DFT results

crystal; case; method; remark; ¹⁹⁹Hg isotropic hyperfine coupling constant A_iso [MHz]; anisotropic ¹⁹⁹Hg hyperfine constant b (A∥ = a + 2b) [MHz]
Ge; substitutional Hg (Hg_Ge), at the measured lattice, charge 0, spin 1, about C3v symmetry, nucleus: Hg with 4 Ge at 2.50 to 2.57 Å, part of the defect and with the most spin; HSE06 hybrid DFT; "the ground state is unsure; probably depends on the cell's size; sensitive to the k-mesh; rough, as it's sensitive to the k-mesh; the isotropic part lacks core polarization"; -360; -59.0